Sn3Si5C6Ge2 [P3m1]
functional: r2SCAN-L
theoretical band gap: 0.0 eV

AuAl3In2Se8 [P-4]
functional: DFT (PBEsol)
energy of formation: -0.6 eV per atom

hexagonal GaSnTi4 [P-6m2]
functional: MS-PBEl
energy of formation: -0.4 eV per atom

monoclinic CsPdRbSe2 [C2/m], C2/m configuration, 36% heteroatomic pairs
functional: r2SCAN+SOC
remark: doubtful: it includes the strain energy of another functional's geometry
energy of formation: -1.1 eV per atom

NaLiMnS2 [Cm]
functional: hybrid DFT (HSE06)
elastic Debye temperature: 357.9 K

rhombohedral AgINi2O6 [R3]
functional: hybrid DFT (HSE06)
remark: not the ground state
largest spin moment on one atom: 1.777 μB

Mg4La4Li3CdIn4 [P-43m]
functional: DFT (r2SCAN)
volume: 26 Å³ per atom

orthorhombic S2SeY2 [Imm2]
functional: HSE03
remark: doubtful: it includes the strain energy of another functional's geometry
energy relative to the Immm order: 32.64 meV/atom

wurtzite ZnS [P63mc]
functional: PET-OMat-S (machine-learned potential)
energy of formation: -0.8 eV per atom
observed: ZnS (cubic, F-43m): formation enthalpy = -205.2 kJ/mol (298 K)

monoclinic AgGaS3Zn [Cm], under biaxial strain of -1% in the (001) plane
functional: mBJ
remark: doubtful
hole mass (harmonic mean over directions): 1.390 m_e

rhombohedral Br2HfSe [R3m]
functional: DFT (PBEsol)
remark: doubtful: it relaxed to a cell whose proportions differ from the given one's by over 8%
static permittivity: 12

cubic Cl6GaW [F-43m]
functional: DFT (r2SCAN)
density of states within about 0.2 eV of the Fermi level: 1.004 states/eV per atom

hexagonal LuNaTe2 [P6_3/mmc]
functional: hybrid DFT (HSE06)
elastic constant C33: 57.16 GPa
elastic constant C44: 6.28 GPa
Poisson's ratio (Hill average): 0.311
longitudinal speed of sound in a polycrystal: 2.915 km/s
transverse speed of sound in a polycrystal: 1.526 km/s
elastic Debye temperature: 161.1 K

tetragonal La2Mg [I4/mmm], P = 6 GPa
functional: HSE03
density of states within about 0.2 eV of the Fermi level: 0.849 states/eV per atom
mean Fermi velocity: 4.915 10⁵ m/s

SrGaSiH [P3m1]
functional: DFT (r2SCAN)
lowest optical phonon at the zone centre (negative if imaginary): 127.4 cm⁻¹

CdMnGe [P4/nmm]
functional: r2SCAN+rVV10
net moment: 0.0 μB per atom